Compound	Space group	Theory	Result
AlGaN2	R-3m, no. 166	HSE03	calculated Eg (direct) 3.733 eV
MgCdHgTe3	C222	PET-MAD-S 1.6+D3(BJ) (machine-learned potential)	polycrystalline transverse sound velocity 1.384 km/s; θD^el 143.3 K